Calculated properties

cubic Fe3Ir (Fm-3m, #225), neutral antisite iron on the iridium sublattice (FeIr), 32-atom cell, Ir-rich by DFT-r2SCAN -> E_form 0.7 eV
tetragonal MgSc2InN (P4/mmm, #123), neutral antisite magnesium on the scandium sublattice (MgSc), 30-atom cell, from the pure elements by PET-OMat-S (machine-learned potential) -> E_form 1.4 eV
orthorhombic Sc2Pt4AlGe (Amm2, #38), neutral missing platinum atom (VPt) (next to 1 Al, 2 Ge, 4 Pt and 4 Sc), 24-atom cell, from the pure elements by DFT-HSE06 (remark: doubtful: it includes the strain energy of another functional's geometry) -> E_form 2.5 eV
tetragonal CdHg2S3 (I-4m2, #119), neutral missing sulfur atom (VS) (next to 4 Hg), 30-atom cell, from the pure elements by r²SCAN+D3(BJ) (remark: doubtful: it includes the strain energy of another functional's geometry) -> E_form 1.6 eV
monoclinic Mg3Cd2HgS6 (Cm, #8), neutral missing magnesium atom (VMg) (site 1 of 3), 36-atom cell, from the pure elements by DFT (LDA) (remark: doubtful: it includes the strain energy of another functional's geometry) -> E_form 6.2 eV
monoclinic Mg5ZnIn2 (C2/m, #12), neutral antisite zinc on the magnesium sublattice (ZnMg) (next to 8 Mg and 4 Zn), 32-atom cell, from the pure elements by DFT (LDA) (remark: doubtful: it includes the strain energy of another functional's geometry) -> E_form 0.0 eV
trigonal ZrTa3Al2C2 (P3m1, #156), neutral missing zirconium atom (VZr), 32-atom cell, from the pure elements by DFT-PBEsol -> E_form 4.6 eV
tetragonal Rb2NaScBr6 (I4/m, #87), neutral interstitial bromine (Br(i)), 30-atom cell, from the pure elements by PET-OMat-S (machine-learned potential) -> E_form 0.8 eV
rhombohedral CdZn3S2Se2 (R3m, #160), neutral missing zinc atom (VZn) (next to 4 S), 32-atom cell, from the pure elements by DFT-r2SCAN -> E_form 4.3 eV
monoclinic SnGeSe2 (Cm, #8), neutral missing germanium atom (VGe) (site 1 of 4), 48-atom cell, from the pure elements by DFT-HSE06 (remark: doubtful: it includes the strain energy of another functional's geometry) -> E_form 0.3 eV
tetragonal SrAuZnGa2 (I-4m2, #119), neutral missing gold atom (VAu), 25-atom cell, from the pure elements by r²SCAN+SOC (remark: doubtful: it includes the strain energy of another functional's geometry) -> E_form 1.5 eV
tetragonal LaPd2O4 (I41/a, #88), neutral missing palladium atom (VPd), 28-atom cell, from the pure elements by SevenNet-l3i5 (machine-learned potential) -> E_form 3.0 eV
monoclinic Ga5Al3Sb8 (Cm, #8), neutral antisite antimony on the gallium sublattice (SbGa) (site 3 of 5), 48-atom cell, from the pure elements by PET-OMat-S (machine-learned potential) -> E_form 1.5 eV
monoclinic Sr2ZnGa2 (C2/m, #12), neutral antisite zinc on the gallium sublattice (ZnGa) (4-fold site), 30-atom cell, from the pure elements by DFT-PBEsol -> E_form 0.5 eV
monoclinic In4Al2N3P3 (Cm, #8), neutral missing indium atom (VIn) (next to 3 N and 1 P), 36-atom cell, from the pure elements by r²SCAN+SOC (remark: doubtful: it includes the strain energy of another functional's geometry) -> E_form 3.1 eV
orthorhombic molybdenum triiodide (Pmmn, #59), neutral interstitial molybdenum (Mo(i)), 32-atom cell, Mo-rich by DFT-r2SCAN (remark: doubtful: it includes the strain energy of another functional's geometry) -> E_form 2.6 eV
monoclinic ZrTiAu6 (C2/m, #12), neutral missing gold atom (VAu) (next to 8 Au, 3 Ti and 1 Zr), 32-atom cell, from the pure elements by DFT-HSE06 (remark: doubtful: it includes the strain energy of another functional's geometry) -> E_form 1.3 eV
rhombohedral Pt2Te3 (R-3c, #167), neutral missing platinum atom (VPt), 30-atom cell, Te-rich by DFT-r2SCAN -> E_form -0.2 eV
LiNb4O6 (Pmmm), neutral Nb vacancy (site 1 of 3), 33-atom cell, from the pure elements by PET-OMAD-S (machine-learned potential) -> E_form 2.6 eV
triclinic HgAl2SeTe3 (P1, #1), neutral antisite selenium on the tellurium sublattice (SeTe) (site 1 of 3), 35-atom cell, from the pure elements by AM05 (remark: doubtful: it includes the strain energy of another functional's geometry) -> E_form -0.5 eV
rhombohedral Sc8C3Se3O (R-3m, #166), neutral interstitial oxygen (O(i)), 30-atom cell, from the pure elements by DFT-HSE06 (remark: doubtful: it includes the strain energy of another functional's geometry) -> E_form -5.4 eV
CaPt4Al6 (P-6m2), neutral Al-on-Ca antisite, 66-atom cell, from the pure elements by DFT-HSE06 (remark: doubtful: it includes the strain energy of another functional's geometry) -> E_form 2.8 eV
trigonal Mg7In2Ga (P3m1, #156), neutral missing magnesium atom (VMg) (next to 4 In and 6 Mg), 70-atom cell, from the pure elements by PET-MAD-S 1.6 (machine-learned potential) -> E_form 0.8 eV
rhombohedral Mo6BiSe8 (R-3, #148), neutral missing selenium atom (VSe) (3-fold site), 30-atom cell, from the pure elements by r²SCAN+SOC (remark: doubtful: it includes the strain energy of another functional's geometry) -> E_form 2.7 eV
tetragonal ReOCl4 (I4, #79), neutral missing chlorine atom (VCl), 30-atom cell, from the pure elements by DFT-PBEsol (remark: doubtful: it includes the strain energy of another functional's geometry) -> E_form 1.8 eV
orthorhombic Y2Sc4InN7 (Imm2, #44), neutral missing scandium atom (VSc) (site 2 of 4), 28-atom cell, from the pure elements by DFT-PBEsol (remark: doubtful) -> E_form 9.6 eV
hexagonal Mo3VS6Se2 (P-6m2, #187), neutral missing selenium atom (Va(Se)), 36-atom cell, from the pure elements by DFT-r2SCAN (remark: doubtful: it includes the strain energy of another functional's geometry) -> E_form 1.2 eV
Mg2Pt5Au (Pbam), neutral Pt vacancy (site 2 of 3), 32-atom cell, from the pure elements by DFT-HSE06 (remark: doubtful: it includes the strain energy of another functional's geometry) -> E_form 1.7 eV
monoclinic ZrTi2NiSi4 (Pm, #6), neutral missing nickel atom (VNi), 32-atom cell, from the pure elements by SevenNet-0 (machine-learned potential) -> E_form 1.4 eV
rhombohedral LiAgPb2Cl6 (R3, #146), neutral interstitial oxygen atom (O(i)), 40-atom cell, from the pure elements by AM05 (remark: doubtful: it includes the strain energy of another functional's geometry) -> E_form 0.9 eV
monoclinic NbMoS2Se2 (Pm, #6), neutral missing sulfur atom (VS) (site 1 of 4), 24-atom cell, from the pure elements by BEEF-vdW (remark: doubtful: it includes the strain energy of another functional's geometry) -> E_form 3.2 eV
monoclinic Sr9CaSi6 (C2/m, #12), neutral interstitial silicon (Si(i)), 32-atom cell, from the pure elements by DFT-HSE06 (remark: doubtful: it includes the strain energy of another functional's geometry) -> E_form 1.2 eV